DFT (r2SCAN) run on monoclinic La2Rh2Sn3 in C2/m finished: bulk modulus K = 90 GPa
DFT (r2SCAN) run on Ba3CaSi2O8 in P-3m1 finished: average QTAIM atomic volume of Ba = 23.6 Å³, average QTAIM atomic volume of Ca = 10.9 Å³, average QTAIM atomic volume of Si = 2.8 Å³, average QTAIM atomic volume of O = 15.8 Å³
DFT (r2SCAN) run on rhombohedral AgCoS2 in R3m finished: me* = 0.43 m_0
DFT (r2SCAN) run on LiTa2H6 in C2/m finished: cell volume per atom = 8 A^3/atom
hybrid DFT (HSE06) run on rhombohedral SrBi2O3(TeO3) in R3 finished: calculated minimum direct energy gap = 4.06 eV, calculated band gap including spin-orbit coupling = 3.06 eV, calculated min. direct gap (incl. SOC) = 3.25 eV
DFT (r2SCAN) run on orthorhombic Nb6W5Mn in Immm finished: calculated band gap including spin-orbit coupling = 0.00 eV
DFT (r2SCAN) run on orthorhombic Ca6Au2Ga in Fmmm finished: real part of the dielectric function at 633 nm = -12, ε2 at 633 nm = 8.3
DFT (r2SCAN) run on hexagonal Y3RuAl3Si2 in P-62m finished: orbital-resolved DOS at EF for Y 4d (eV⁻¹ per Y atom) = 0.38, orbital-resolved DOS at EF for Ru 4d (eV⁻¹ per Ru atom) = 0.43, orbital-resolved DOS at EF for Al 3p (eV⁻¹ per Al atom) = 0.21, orbital-resolved DOS at EF for Si 3p (eV⁻¹ per Si atom) = 0.13